First-principles data

Compound	System	Method	Remark	Entropy change on sublimation at 298 K and 1 bar [J/(mol K)]
the sublimation Ho(O2CtBu)3(s) → Ho(O2CtBu)3(g)	chain structure, space group P63/m, an ordered model of a disordered crystal	rev-vdW-DF2	this method missed its lab check on differences between like compounds; probably too high, as the crystal has no thermal expansion or disorder; the volume may be wrong, to judge by measurements; a very soft mode may overstate the entropy and pressure	310
sublimation Au2(C10H17N2)2(s) → Au2(C10H17N2)2(g) (C10H17N2 has SMILES CC1(C)CC2CC(C)(C)[N-]C2=N1)	molecular crystal, space group Pbca, 4 formula units per primitive cell	rev-vdW-DF2	this method missed its lab check on differences between like compounds; probably too high, as the crystal has no thermal expansion or disorder	228
solid Ir(cod)(C5H5)	molecular crystal, space group P21/c, 4 formula units per primitive cell, hypothetical packing copied from the Co analogue	rev-vdW-DF2	this method missed its lab check on differences between like compounds; probably too high, as the crystal has no thermal expansion or disorder	208